(111) surface of cubic bixbyite In2O3, initially clean, after substitution of 2 Cl for each of 6.8 O atoms per nm², lateral cell area of 1.78 nm² / RPBE//r2SCAN+rVV10 (remark: a rebuilt layer, which a real surface needn't reach) / vacuum level shift relative to the unmodified surface, referenced to the electrostatic potential deep in the slab: 1.31 eV
(0001)-oriented α-quartz SiO2 with 2 Cl in place of each of 1.4 O atoms per nm² of its originally bare, siloxane-bridged surface, lateral cell area of 1.44 nm² / RPBE//r2SCAN+rVV10 (remark: a rebuilt layer, which a real surface needn't reach) / vacuum level shift relative to the unmodified surface, referenced to the electrostatic potential deep in the slab: 0.07 eV
hydroxylated monoclinic HfO2(-111), with 2.3 terminal OH and 2.3 bridging OH per nm², after adsorbing 6.1 HF per nm², 1.31 nm² cell / HSE06//r2SCAN+rVV10 (remark: a rebuilt layer, which a real surface needn't reach) / vacuum level shift relative to the unmodified surface, referenced to the electrostatic potential deep in the slab: 0.24 eV
N-adsorbed Ge(100) (θ = 12.5 N/nm², clean starting surface: p(2×2), buckled dimers), lateral cell area of 1.28 nm² / rev-vdW-DF2//r2SCAN+rVV10 (remark: a rebuilt layer, which a real surface needn't reach; r2SCAN+rVV10 missed its lab check on level shifts) / vacuum level shift relative to the unmodified surface, referenced to the electrostatic potential deep in the slab: 0.16 eV
rearranged fluorinated m-ZrO2(-111) with surface F, after HF adsorption to a coverage of 6.0 nm⁻², lateral cell area of 1.33 nm² / HSE06//r2SCAN+rVV10 (remark: a rebuilt layer, which a real surface needn't reach) / vacuum level shift relative to the unmodified surface, referenced to the electrostatic potential deep in the slab: -0.36 eV
previously adsorbate-free (110) face of rutile-structure TiO2 loaded with 1.7 HCl per square nanometer, lateral cell area of 1.15 nm² / HSE06//r2SCAN+rVV10 (remark: sensitive to the slab's thickness) / vacuum level shift relative to the unmodified surface, referenced to the electrostatic potential deep in the slab: 0.23 eV
a rearranged form of amorphous InGaZnO4 with OH, after replacing 5.2 OH per nm² by F, 1.16 nm² cell / r2SCAN+rVV10 (remark: one patch of a glass that a learned potential made) / vacuum level shift relative to the unmodified surface, referenced to the electrostatic potential deep in the slab: 1.41 eV
AlN(10-10), with one F on each top Al and one H on each top N, after adsorbing 1.1 HF per nm², lateral cell area of 0.93 nm² / r2SCAN+rVV10 / vacuum level shift relative to the unmodified surface, referenced to the electrostatic potential deep in the slab: 0.02 eV
initially bare Si0.5Ge0.5(100), with buckled dimers (p(2×2)), after adsorbing 3.3 F per nm², lateral cell area of 1.23 nm² / r2SCAN+rVV10 (remark: one random arrangement of the alloy; this method missed its lab check on level shifts) / vacuum level shift relative to the unmodified surface, referenced to the electrostatic potential deep in the slab: 0.71 eV
initially clean diamond(100)-(2×1) with symmetric dimers after adsorption of 7.9 H atoms per nm², lateral cell area of 1.01 nm² / r2SCAN+rVV10 (remark: r2SCAN+rVV10's magnetism here may be an artefact; this method missed its lab check on level shifts) / vacuum level shift relative to the unmodified surface, referenced to the electrostatic potential deep in the slab: -1.43 eV
rearranged OH-terminated amorphous Al2O3 after adsorption of 1.8 HF/nm², lateral cell area of 1.11 nm² / rev-vdW-DF2//r2SCAN+rVV10 (remark: a rebuilt layer, which a real surface needn't reach; one patch of a glass that a learned potential made) / vacuum level shift relative to the unmodified surface, referenced to the electrostatic potential deep in the slab: -0.03 eV
silicon (100)-(2×1) with a single hydrogen on each dimer atom, after 5.1 H per nm² are replaced by chlorine, lateral cell area of 1.18 nm² / r2SCAN+rVV10 (remark: this method missed its lab check on level shifts) / vacuum level shift relative to the unmodified surface, referenced to the electrostatic potential deep in the slab: 0.90 eV
clean (10-10) surface of GaN following HCl adsorption to a coverage of 9.1 molecules/nm², lateral cell area of 0.99 nm² / RPBE//r2SCAN+rVV10 (remark: a rebuilt layer, which a real surface needn't reach) / vacuum level shift relative to the unmodified surface, referenced to the electrostatic potential deep in the slab: 2.45 eV
β-phase Si3N4(0001) with 6.0 nm⁻² NH2 and 6.0 nm⁻² NH, with 6.0 nm⁻² NH2 exchanged for F, lateral cell area of 1.50 nm² / RPBE//r2SCAN+rVV10 / vacuum level shift relative to the unmodified surface, referenced to the electrostatic potential deep in the slab: 1.97 eV
hydroxylated rutile SnO2(110), with 4.7 terminal OH and 4.7 bridging OH per nm², after replacing 4.7 OH per nm² by F, lateral cell area of 1.29 nm² / rev-vdW-DF2//r2SCAN+rVV10 (remark: sensitive to the slab's thickness) / vacuum level shift relative to the unmodified surface, referenced to the electrostatic potential deep in the slab: 1.12 eV
initially bare InP(110), after adsorbing 16.3 F per nm², 1.47 nm² cell / r2SCAN+rVV10 (remark: a rebuilt layer, which a real surface needn't reach; this method missed its lab check on level shifts) / vacuum level shift relative to the unmodified surface, referenced to the electrostatic potential deep in the slab: 0.49 eV
(111) surface of cubic bixbyite Y2O3, initially clean, after substitution of 2 Cl for each of 3.1 O atoms per nm², lateral cell area of 1.94 nm² / HSE06//r2SCAN+rVV10 (remark: a rebuilt layer, which a real surface needn't reach) / vacuum level shift relative to the unmodified surface, referenced to the electrostatic potential deep in the slab: 1.52 eV
restructured, fluorinated β-Ga2O3(010) surface bearing terminal and bridging fluorine, after uptake of 0.7 HF molecules per nm², lateral cell area of 1.37 nm² / r2SCAN+rVV10 (remark: a rebuilt layer, which a real surface needn't reach) / vacuum level shift relative to the unmodified surface, referenced to the electrostatic potential deep in the slab: -0.07 eV
initially bare NiO(100), after replacing 5.8 O per nm² by 2 Cl each, lateral cell area of 1.38 nm² / HSE06//r2SCAN+rVV10 (remark: a rebuilt layer, which a real surface needn't reach) / vacuum level shift relative to the unmodified surface, referenced to the electrostatic potential deep in the slab: 1.14 eV
initially bare α-MoO3(010), after adsorbing 1.5 HF per nm², 1.29 nm² cell / RPBE//r2SCAN+rVV10 (remark: the slab may be too thin) / vacuum level shift relative to the unmodified surface, referenced to the electrostatic potential deep in the slab: 0.00 eV